DFT results

r2SCAN ΔSCF on r2SCAN+rVV10 geometries run on fluorinated monoclinic HfO2(001), with 7.6 bridging F per nm², C atom (bonded to O and Mo; one of 6 alike) of intact adsorbed Mo(CO)6, coverage 0.95 per nm² (remark: its lab check passed, but had no case like this; one of several forms of this termination; the surface is metastable, as it has a lower form) finished: C 1s binding energy (referenced to the vacuum level of the adsorbate-free surface, calibrated to one measured line) = 293.58 eV